Computed values

tetragonal VCr2Ni9 (space group P4/mmm, #123)
functional: r2SCAN with spin–orbit coupling
orbital magnetic moment of vanadium with spins along c: -0.010 μB
orbital magnetic moment of chromium with spins along c: 0.007 μB
orbital contribution to the Cr magnetic moment with spins oriented along the a axis: 0.006 μB

tetragonal ScMnAl5 (space group P4/mmm, #123)
functional: r2SCAN with spin–orbit coupling
orbital magnetic moment of scandium with spins along c: -0.005 μB
orbital magnetic moment of manganese with spins along c: 0.023 μB
orbital contribution to the Mn magnetic moment with spins oriented along the a axis: 0.018 μB

tetragonal TiTaFe2 (space group P4/mmm, #123)
functional: r2SCAN with spin–orbit coupling
orbital magnetic moment of titanium with spins along c: -0.034 μB
orbital magnetic moment of tantalum with spins along c: -0.006 μB
orbital contribution to the Ti magnetic moment with spins oriented along the a axis: -0.023 μB
orbital contribution to the Ta magnetic moment with spins oriented along the a axis: -0.014 μB

trigonal CrTi3S6 (space group P-31c, #163)
functional: r2SCAN with spin–orbit coupling
orbital magnetic moment of chromium with spins along c: -0.015 μB
Cr orbital magnetic moment (spin quantization axis along [1 −1 0]): -0.013 μB

orthorhombic MnFe5Rh6 (space group Cmmm, #65)
functional: r2SCAN with spin–orbit coupling
m_orb(Mn) for M ∥ b: 0.016 μB
orbital magnetic moment of manganese with spins along c: 0.017 μB

tetragonal BaLa2MnS5 (space group I4/mcm, #140)
functional: r2SCAN with spin–orbit coupling
orbital magnetic moment of manganese with spins along c: 0.006 μB
orbital contribution to the Mn magnetic moment with spins oriented along the a axis: 0.007 μB

tetragonal K5CoPoO2 (space group P4/mmm, #123)
functional: r2SCAN with spin–orbit coupling
orbital magnetic moment of cobalt with spins along c: 0.014 μB

orthorhombic VCr14Fe (space group Cmmm, #65)
functional: r2SCAN with spin–orbit coupling
orbital magnetic moment of iron with spins along c: 0.044 μB
m_orb(Fe) for M ∥ b: 0.042 μB

hexagonal Fe(IO3)3 (iron(III) iodate) (space group P63, #173)
functional: r2SCAN with spin–orbit coupling
orbital magnetic moment of iron with spins along c: 0.016 μB
orbital contribution to the Fe magnetic moment with spins oriented along the a axis: 0.016 μB

trigonal RbK2GdV2O8 (space group P-3m1, #164)
functional: r2SCAN with spin–orbit coupling
orbital magnetic moment of gadolinium with spins along c: 0.016 μB
orbital contribution to the Gd magnetic moment with spins oriented along the a axis: 0.016 μB

TlGd(SeO4)2 (space group P-3m1)
functional: r2SCAN with spin–orbit coupling
orbital magnetic moment of gadolinium with spins along c: 0.016 μB
orbital contribution to the Gd magnetic moment with spins oriented along the a axis: 0.016 μB

orthorhombic Rb2CoMnS4 (space group Fddd, #70)
functional: r2SCAN with spin–orbit coupling
orbital magnetic moment of manganese with spins along c: 0.015 μB
orbital magnetic moment of sulfur with spins along c: 0.003 μB
m_orb(Co) for M ∥ b: 0.070 μB
m_orb(Mn) for M ∥ b: 0.014 μB
m_orb(S) for M ∥ b: 0.002 μB

tetragonal MnNiRh4Ga2 (space group P4/mmm, #123)
functional: r2SCAN with spin–orbit coupling
orbital magnetic moment of manganese with spins along c: 0.021 μB
orbital magnetic moment of rhodium with spins along c: 0.022 μB
orbital contribution to the Mn magnetic moment with spins oriented along the a axis: 0.021 μB
orbital contribution to the Rh magnetic moment with spins oriented along the a axis: 0.019 μB

tetragonal BaLa2MnSe5 (space group I4/mcm, #140)
functional: r2SCAN with spin–orbit coupling
orbital magnetic moment of manganese with spins along c: 0.013 μB
orbital contribution to the Mn magnetic moment with spins oriented along the a axis: 0.018 μB

Zr2Fe3Al (space group R-3m)
functional: r2SCAN with spin–orbit coupling
orbital magnetic moment of zirconium with spins along c: -0.016 μB
orbital magnetic moment of iron with spins along c: 0.049 μB
orbital contribution to the Zr magnetic moment with spins oriented along the a axis: -0.008 μB
orbital contribution to the Fe magnetic moment with spins oriented along the a axis: 0.046 μB

tetragonal NiPt8 (space group I4/mmm, #139)
functional: r2SCAN with spin–orbit coupling
orbital magnetic moment of nickel with spins along c: 0.008 μB
Ni orbital magnetic moment (spin quantization axis along [110]): 0.010 μB